DFT results

## Si [Fd-3m], in uniaxial strain normal to (111), lateral lattice held
r²SCAN results
true stress at 1.2% tensile strain: 2.44 GPa
true stress at 3% tensile strain: 5.86 GPa
true stress at 6% tensile strain: 10.9 GPa
true stress at 9% tensile strain: 15.0 GPa
true stress at 12% tensile strain: 18.2 GPa
true stress at 15% tensile strain: 20.2 GPa

## gallium mononitride [No. 186], ordered alloy with Sc substituting for 1 of 6 Ga atoms, wurtzite structure, neutral Ga5ScN6 cell of symmetry P31m, in tension along [0001], other stresses relaxed
PBEsol results
true stress at 14.3% tensile strain: 29.3 GPa
true stress at 15% tensile strain: 29.3 GPa
true stress at 15.6% tensile strain: 29.0 GPa
true stress at 16.2% tensile strain: 27.4 GPa
true stress at 17.5% tensile strain: 4.38 GPa

## germanium [No. 227], under a constant hydrostatic tension of 2 GPa, in tension along [111], other stresses relaxed, stress and strain counted from the hydrostatic state
r²SCAN results
true stress at 15% tensile strain: 12.2 GPa
true stress at 16% tensile strain: 12.2 GPa
true stress at 17.5% tensile strain: 12.2 GPa
true stress at 20% tensile strain: 10.9 GPa

## CdTe [F-43m], in tension along [111], other stresses relaxed
RPBE results
true stress at 1% tensile strain: 0.44 GPa
true stress at 2.5% tensile strain: 1.10 GPa
true stress at 5% tensile strain: 2.16 GPa
true stress at 7.5% tensile strain: 3.10 GPa
true stress at 10% tensile strain: 3.82 GPa
true stress at 12.5% tensile strain: 4.14 GPa